compound & system & method & remark & result \\
\hline
SnS-type Sn2SSe monolayer, SnS side up and SnSe side down & in a form with no polar shift, on its own relaxed lattice & r²SCAN+rVV10 & not checked against measurements & energy relative to the polar form 63.32 meV per 4-atom cell \\
single layer of SnS-type PbSnSSe with Sn and S in the upper sublayer and Pb and Se in the lower sublayer & lowest form kept from a search in a 2×2 cell, on the polar form's lattice, space group P1 & r²SCAN+rVV10 & not checked against measurements; only roughly relaxed, and may have returned to the polar or another known form & energy relative to the polar form -11.00 meV per 4-atom cell; magnitude of the electrostatic potential step across it 0.74 V; thickness between its outer atomic planes 2.94 Å \\
single GeS sheet adopting the SnS crystal structure & at -1% biaxial strain, in a form that is relaxed from a start with the two planes slid opposite ways, and the metals close together between the chalcogens, on the polar form's lattice & DFT-r2SCAN & not checked against measurements & energy relative to the polar form 84.97 meV per 4-atom cell \\
an SnS-type monolayer of SiGeS2 (Si and S above, Ge and S below) & in a form with the polar displacement turned along the zigzag axis, on the polar form's lattice & DFT-r2SCAN & not checked against measurements; the gap closes away from the polar form, so it's sensitive to the k-mesh & energy relative to the polar form 1284.99 meV per 4-atom cell \\